Calculated properties

m-HfO2, Re_{Hf} defect, total spin moment of 1 μB in the -2 charge state and 0 μB in the -3 charge state, with a metastable structure in the -2 charge state by HSE (remark: one charge is never the lowest (negative U); the host also self-traps holes; such energies were too low in their lab check) => vertical emission energy for recombination of a valence band hole with the defect in charge state -3 3.98 eV, vertical photoionization energy for hole emission from charge state -2 5.70 eV